BiAgBa (P63/mmc) by GAM → lowest zone-centre optic mode frequency (negative when imaginary) 26.05 1/cm
BiCoS (Pmn21), +0.75% isotropic strain within the (010) plane by HSE06 hybrid DFT → strain energy 1.350 meV/atom, average in-plane stress (tensile positive) 1.576 GPa
InAlTe3 (R3c) by r2SCAN meta-GGA (remark: without LO-TO splitting) → maximum zone-center phonon frequency (no LO-TO splitting) 244 1/cm
α-Bi2O3 (P21/c), -0.8% isotropic strain within the (001) plane by B3LYP → calculated E_gap 3.8 eV; vs expt.: unstrained Bi2O3 (P21/c): band gap 2.8 eV (approximate)